TcMn6Ir6 (P4/m) by r2SCAN -> formation enthalpy -0.41 eV per atom
CaCoSi (P4/nmm, tetragonal) by r2SCAN -> formation enthalpy -0.48 eV per atom
Cr2Ir2O12Sr3 (Pn-3m, cubic) by r2SCAN -> formation enthalpy -2.02 eV per atom
AgBaCu2O4 (Cmmm, orthorhombic) by r²SCAN+rVV10 -> formation enthalpy -1.18 eV per atom
La5Fe2B6 (R-3m) by r2SCAN -> formation enthalpy -0.34 eV per atom
AgSbSnTe3 (Imm2, orthorhombic) by r²SCAN+rVV10 -> formation enthalpy -0.15 eV per atom
LuFe2Co3 (P6/mmm) by r2SCAN -> formation enthalpy -0.17 eV per atom
lithium niobate (C2/m, monoclinic) by r2SCAN -> formation enthalpy -2.72 eV per atom; vs measured: LiNbO3 (R3c): formation enthalpy -1338 kJ/mol, or -2.774 eV/atom
Al2Ti (Immm, orthorhombic) by r2SCAN -> formation enthalpy -0.20 eV per atom
vanadyl phosphate (P4/nmm, tetragonal) by r²SCAN+rVV10 -> formation enthalpy -2.46 eV per atom; vs measured: VO(PO4) (phase not stated): formation enthalpy -1658.5 kJ/mol (298 K)
LaO6OsTc (P-31c, trigonal) by r2SCAN -> formation enthalpy -2.08 eV per atom
HgIn (R-3m) by r2SCAN -> formation enthalpy -0.02 eV per atom
MnRbS4Ta (Ama2, orthorhombic) by r²SCAN+rVV10 -> formation enthalpy -1.20 eV per atom
H3O7ScSi2 (P1, triclinic) by r²SCAN+rVV10 -> formation enthalpy -2.45 eV per atom
ClEuHO (P6_3mc, hexagonal) by PBE -> formation enthalpy -2.09 eV per atom
AgKSe (Pnma, orthorhombic) by r²SCAN+rVV10 -> formation enthalpy -0.79 eV per atom